Simulation summary

With WC, we obtain for the neutral Mg_i defect in MgCa3O4 (space group Pmmm, no. 47) (vs. pure elements, 32 atoms/cell) (remark: doubtful: it includes the strain energy of another functional's geometry) an energy of formation of 5.00 eV.

With sX-LDA, we obtain for a (001)-oriented surface of AlGa2InO6 (space group C2/c, no. 15) (t_film = 10.4 Å) a theoretical min. direct gap of 3.047 eV.

Calculations on a (010)-oriented surface of scandium(III) selenide (Sc2Se3) (space group P2_1/m, no. 11) (t_film = 13.3 Å) with LDA (remark: doubtful: it includes the strain energy of another functional's geometry) yield a surface energy of 0.84 J/m^2.

Calculations on the In_Cu defect in L12 Cu3Au (8.33% In substitution) with r²SCAN yield a near-Fermi-level density of states (DOS, window half-width ≈ 0.4 eV) of 0.299 states/eV per atom.